the study of a defect in HSE06 (on r2SCAN's structures) gives F_O in Nb3RbO8 (P2_1/m, monoclinic) a HSE06 defect acceptor level above the VBM of 4.38 eV, a HSE06-calculated depth ΔE of the deepest defect level from the closer of E_c and E_v of 0.67 eV and a dopant donor ionisation energy from the conduction-band edge calculated with HSE06 of 0.67 eV.
r²SCAN predicts that Pb2Pd3As (Cmc2_1, orthorhombic) has a total magnetic moment per atom of 0.0 μB per atom.